Calculated properties

compound & space group & case & lab value & theory & remark & result \\
\hline
Mn₂NF & Cm & - & - & r²SCAN & - & maximum local magnetic moment 3.84 μB; saturation magnetic polarisation Js 0.00 T; spin polarization ratio at the Fermi energy (absolute value) 0.00 %; energy change from FM to the most stable non-FM ordering -423.2 meV per magnetic atom \\
CuPd5Te8 & F-43m & - & - & r²SCAN & - & heat of formation -0.29 eV/atom \\
Zr2CuGe4 & Cmcm & - & - & RPBE & +0.68 eV on another face & E_ads(H) − E_ads(OH) (RPBE) 0.33 eV \\
GaAl2P3 & Cc & - & - & an optimally tuned hybrid (PBE-based) & - & optimally tuned αSR 26.5 %; second central moment of the Wannier function used in the tuning procedure 2.78 Å² \\
rock-salt strontia & Fm3̄m & - & smallest direct gap = 5.79 eV (NaCl structure, 2 K, at X) & r²SCAN & - & calculated Eg^dir 3.88 eV \\
Mg2MnWO6 & R3 & (10-10) surface & - & HSE06, as a correction to r²SCAN+U+rVV10 & - & ionisation energy calculated with HSE06 5.27 eV; HSE06 electron affinity 2.08 eV \\
PrZnSbO & P4/nmm & - & - & derived from HSE06, and from the study of doping limits (r²SCAN+rVV10, against HSE06's band edges) & - & Fermi energy range ΔEF between the two doping limits 1.70 eV \\
Tm₂Cu₂Hg & P4/mbm & (211) slab & - & r²SCAN & - & surface energy 1.26 J m-2 \\
Ag₃PSe₄ & Pmn2₁ & - & - & HSE06 & - & calculated VBM–CBM gap 1.42 eV \\
Ni3(AsO4)2 & Cmce & - & - & r²SCAN+U+rVV10 & - & shear modulus μ 78 GPa; elastic modulus 200 GPa \\
MnZr₈Si₇O₃₂ & C2 & - & - & PBE0 & the magnetic order is undecided & maximum local magnetic moment 2.41 μB; saturation magnetic polarisation Js 0.07 T \\
LaCrTeO₆ & P3̄1c & neutral vacant O site, O-rich & - & r²SCAN+U & - & E_form 3.72 eV \\
Sr3(AsO4)2 & R-3m & (11-20) surface & - & r²SCAN & - & surface energy 0.78 J m-2 \\
Fe₄AlSi₃ & P4/mmm & - & - & r²SCAN & - & total magnetic moment per atom 0.00 Bohr magnetons per atom \\
Tl4Au6Se5 & P31m & - & - & r²SCAN & - & total magnetic moment per atom 0.00 Bohr magnetons per atom \\
ZnBeSi2N4 & I-4 & - & - & DD-r²SCANH with spin-orbit coupling & - & calculated VBM–CBM gap 5.64 eV \\
Li3SbS4 & Pmn21 & - & - & a calculation of effective masses (r²SCAN on HSE06+D3's structure, without spin-orbit coupling) & - & electron density-of-states effective mass 2.59 m_e; hole density-of-states effective mass 3.97 m_e; average hole effective mass 2.23 m_e; minimum CB to CB+1 separation ΔE_min around the CBM 0.00 eV; minimum directional electron effective mass 0.58 m_e; maximum directional electron effective mass 2.68 m_e \\
AlSbO₃ & R3m & (011̄5) slab & - & r²SCAN & - & surface energy 0.88 J m-2 \\
Ca₃In₂O₆ & Pmc2₁ & - & - & TASK & - & calculated smallest vertical gap minus fundamental gap at the TASK level 0.00 eV \\
MgTiN2 & R-3m & - & - & derived from HSE06, and from the study of doping limits (r²SCAN, against HSE06's band edges) & - & Fermi energy range ΔEF between the two doping limits 0.78 eV \\
NdHfSbO₆ & P312 & - & - & HSE06 with spin-orbit coupling where it matters, at 300 K & without spin-orbit coupling & HSE06 electron DOS mass 0.48 m_e \\
AlGeSe₃ & P3̄1m & - & - & r²SCAN+D4 & - & total magnetic moment per atom 0.00 Bohr magnetons per atom \\
BaCdSe₂ & Pnma & - & - & HSE06 & - & calculated Eg^dir 2.07 eV; calculated band gap including spin-orbit coupling 2.05 eV \\
HfTiAs & I4/mmm & - & - & r²SCAN & - & total magnetic moment per atom 0.00 Bohr magnetons per atom \\